DFT results

triclinic LiMg5Nb5O17(SO4) (space group #1), spin-restricted
functional: r²SCANh
density ρ: 3.87 g/cm^3

Pb2Si15O32 (space group P1)
functional: r2SCAN meta-GGA
density ρ: 2.92 g/cm^3
energy above the lowest-energy combination of other phases: 41 meV per atom
energy of cohesion: 6.25 eV atom⁻¹

monoclinic Zr3TaC4 (space group #12)
functional: r2SCAN meta-GGA
density ρ: 8.35 g/cm^3
energy above the lowest-energy combination of other phases: -1 meV per atom
energy of cohesion: 7.90 eV atom⁻¹
density of states at the Fermi energy: 0.20 per eV per atom

monoclinic LiVMoO6 (space group #12)
functional: r²SCAN+rVV10
density ρ: 3.86 g/cm^3
energy above the lowest-energy combination of other phases: 52 meV per atom
energy of cohesion: 5.60 eV atom⁻¹

trigonal Pb8Tb18RuI18 (space group #164)
functional: r²SCAN+rVV10
density ρ: 7.29 g/cm^3
energy above the lowest-energy combination of other phases: 18 meV per atom
density of states at the Fermi energy: 0.21 per eV per atom

tetragonal Cs2Zr9Ru12Al5Sb2 (space group #115)
functional: r2SCAN meta-GGA
density ρ: 7.46 g/cm^3
energy above the lowest-energy combination of other phases: 48 meV per atom
energy of cohesion: 5.74 eV atom⁻¹
density of states at the Fermi energy: 0.66 per eV per atom

tetragonal CuBe2GaSe4 (space group #121)
functional: r2SCAN meta-GGA
density ρ: 5.00 g/cm^3
energy above the lowest-energy combination of other phases: 26 meV per atom
energy of cohesion: 3.79 eV atom⁻¹

Rb5AgP2 (space group P63/mmc)
functional: r2SCAN meta-GGA
density ρ: 3.36 g/cm^3
energy above the lowest-energy combination of other phases: -6 meV per atom
energy of cohesion: 2.03 eV atom⁻¹